Simulation summary

Sc-Fe-Ga compound ScFeGa₂ (space group Pnma); r2SCAN meta-GGA; Fe–Ga nearest-neighbor distance 2.48 angstrom; minimum Ga–Ga interatomic distance 2.55 angstrom; Sc–Ga nearest-neighbor distance 2.82 angstrom
rubidium lithium iridium hydride Rb₂LiIrH₆ (space group P3̄m1); r2SCAN meta-GGA; effective hole mass parallel to the ab plane 28 m_0; hole mass parallel to the c-axis 27 m_0